[DFT (r2SCAN)] H_i in low-density a-InGaZnO4 (ρ = 4.75 g/cm³), 168-atom supercell, sample 7, EF at the CBM, referenced to ½H2 (remark: a learned potential made the glass; not checked against measurements; includes a lasting rearrangement of the glass): formation energy at the most stable site (charge -1, as a hydroxyl beside two trapped electrons) = -0.78 eV